Computed values

r2SCAN+rVV10 gives VSe₅ in C222₁ a mean atomic volume of 25.1 Å³/atom. r2SCAN meta-GGA predicts that TiMnRu2 in Fm-3m has a mass density of 9.06 g cm⁻³, a crystal binding energy relative to isolated atoms of 5.58 eV/atom and a DOS(EF) of 0.698 per eV per atom. r2SCAN meta-GGA gives a BiNbReO₆(1 1 -2) slab in Pc (remark: may be polar) a specific surface energy of 0.81 J/m^2. r2SCAN+rVV10 gives CuSbSe₂ (copper antimony diselenide) in P3m1 a bulk elastic modulus of 70 GPa. r2SCAN+rVV10 predicts that TeS2 in P-3m1 (no spin) has a formation energy from the elements of 0.09 eV/atom. r2SCAN meta-GGA gives W3SiN6 in Cm a mean atomic volume of 10.5 Å³/atom. r2SCAN meta-GGA gives Sr3IrO5 in Immm a mean atomic volume of 16.2 Å³/atom. r2SCAN+U predicts that Ba3Ni2O5 in C2 has a formation energy from the elements of -2.10 eV/atom. r2SCAN meta-GGA gives Nb₈C in P2₁/m a formation energy from the elements of -0.17 eV/atom. r2SCAN+DMFT at 600 K with a fixed double counting gives Co6NiPd in Fm-3m (double counting: fixed, bands: r2scan, kelvin: 600) a relative DMFT spectral weight of the magnetic ions at the poorer gap edge (taken as 0 for no gap or a gap set by a wide band) of 0.00 %. r2SCAN, by a search for non-collinear orders predicts that Zr₂Ta₂Mn₃ in P6/mmm has a net magnetic moment (non-collinear calculation) of 2.39 μB per formula unit. r2SCAN+rVV10 predicts that Tl2TeO6 in P321 has a formation energy from the elements of -1.02 eV/atom. HSE06 hybrid DFT gives K₂Hg₂O₂(O₂) in Cmmm a calculated E_gap of 1.44 eV. r2SCAN meta-GGA gives CoVWN₄ in P1 a net magnetization of 0.24 μ_B/atom. r2SCAN+rVV10 predicts that an ordered Hg₀.₅Cd₀.₅O(1 0 1) slab in Pnnm has a specific surface energy of 0.80 J/m^2. r2SCAN+rVV10 predicts that CoZnPF in P2₁/c has a formation energy from the elements of -1.20 eV/atom.